[r²SCAN] La₃BeAlS₇ in P6₃, #173, evaluated at temperature T = 300 K: lattice thermal conductivity within one 100 nm grain (a) = 1.2 W/(m K), lattice thermal conductivity within one 100 nm grain (b) = 1.2 W/(m K), lattice thermal conductivity within one 100 nm grain (c) = 2.3 W/(m K)
[r2SCAN+U] olivine MgCoSiO₄, evaluated at temperature T = 300 K: lattice thermal conductivity within one 100 nm grain (a) = 3.3 W/(m K), lattice thermal conductivity within one 100 nm grain (b) = 6.0 W/(m K), lattice thermal conductivity within one 100 nm grain (c) = 5.9 W/(m K)